(0 1 0) orthorhombic BNiTa surface in #63, no spin | r2SCAN | surface formation energy: 3.04 J m-2